Within rMS-RPBEl, titanium replacing hafnium in orthorhombic Hf-Ru-Ni-Zn compound HfRuNiZn (space group #47) (25% Ti substitution) is found to have a density of states N(E) averaged over approximately EF ± 0.4 eV of 0.272 states/eV per atom.